First-principles data

* Rb3KSe2Br12 (P-4m2): PBEsol+D3(BJ) electron band mass 0.41 m₀
* BiCdClO2 (P2_1/m), 2D sheet, 1-layer: PBE+D3 cleavage energy 0.91 J/m^2
* CdPbSeTe(11-20) surface (R3m), 6.4 Å slab: LDA calculated VBM–CBM gap 1.54 eV
* CoFe2Mn (Cmmm): PBEsol unit cell dimension a 2.767 Å, unit-cell parameter b 3.962 Å, c lattice constant 7.946 Å, crystal density 8.601 g/cm³, average distance from each atom to its closest neighbor 2.416 Å, minimum interatomic distance 2.416 Å
* CaO6SrTi2(100) surface (I-42m), 5.4 Å slab: PBE electron affinity (EA) 2.39 eV
* O2Zr(100) surface (P4_2/nmc), 5.4 Å slab: HSE06@PBE ionisation energy 6.12 eV
* Ag3Zn3Ge2 (Pmm2), neutral Ag vacancy (site 1 of 2), 32-atom cell, from the pure elements: r²SCAN (remark: doubtful: it includes the strain energy of another functional's geometry) formation enthalpy 0.31 eV
* Ga2Al2As3P (Fmm2): GFN1-xTB (tight binding) E_mix (ref. GaAlP2 and GaAlAs2, both P-4m2) -18.52 meV atom⁻¹
* CaCdCu2O8Sn4 (I4mm): PBE+D3(BJ) maximum phonon frequency at Γ (simulation cell) 546.5 cm⁻¹
* LuF3 (P-3m1), (11-20) surface, 3.9 Å film: HSE06 calculated VBM–CBM gap 9.56 eV
* CaMn2O4 (C2/c): PBE unit cell dimension a 8.190 Å, unit-cell parameter b 9.743 Å, c lattice constant 5.797 Å
* CuIn2(010) surface (C2/m), 5.2 Å slab: PBEsol specific surface energy 0.69 J/m^2
* Nb5P6Ta(010) surface (Imm2), 15.1 Å slab: PBE specific surface energy 2.66 J/m^2
* C3Ta2Zr (P-3m1), neutral vacancy on the zirconium sublattice (VZr), 24-atom supercell: LDA electronic DOS in a window of about ±0.4 eV centered on the Fermi energy 0.264 states/eV per atom
* Sc3AlN4 (P-43m): WC mean atomic volume 13.3 Å³/atom
* ordered CdS0.75Se0.25 (R-3m), substitutional arsenic impurity at the sulfur site (AsS) (site 2 of 2), sublattice concentration 1/12: r²SCAN electronic DOS in a window of about ±0.4 eV centered on the Fermi energy 0.163 states/eV per atom
* AgGaSSe (Cc), (010) surface, 4.1 Å film: PBEsol specific surface energy 0.33 J/m^2
* Ca2ClN(11-20) surface (P-3m1), 7.2 Å slab: PBEsol electron affinity (EA) 0.80 eV
* F3O2Ta2 (C2/c), substitutional antimony impurity at the tantalum site (SbTa), sublattice concentration 1/8: PBE unit cell dimension a 13.13 Å, unit-cell parameter b 5.137 Å, c lattice constant 5.929 Å, average distance from the dopant site to its 6 nearest neighbors 2.460 Å, change in cell volume per atom 1.825 %
* InO4ScZn(11-20) surface (R3m), 3.4 Å slab: PW91 electron affinity (EA) 3.40 eV
* rock-salt CHf(001) surface, 9.3 Å slab: r²SCAN work function 4.01 eV; vs observed: CHf (Fm-3m): work function = 3.47 eV (298 K)
* V (Im-3m), (110) surface, 12.7 Å film: PBEsol (remark: doubtful: it includes the strain energy of another functional's geometry) specific surface energy 2.62 J/m^2; vs observed: V (bcc, Im-3m): mean surface energy = 2.5 J/m²
* MgO3Zn2(100) surface (Cmc2_1), 9.7 Å slab: WC ionisation energy 6.40 eV
* NiRu5Ti4 (P4/mmm): r²SCAN electronic DOS in a window of about ±0.4 eV centered on the Fermi energy 0.524 states/eV per atom, spin polarization ratio near the Fermi energy -21.45 %, maximum local spin moment 1.066 μB